Calculated properties

RbGaI3 (rubidium gallium iodide) [P21/c, No. 14]; HSE; computed minimum direct band gap 3.48 eV
BiScO4 (bismuth scandium oxide) [I41md, No. 109]; HSE; computed minimum direct band gap 1.52 eV; crystal density 6.87 g/cc; decomposition energy (negative if stable) 68 meV atom⁻¹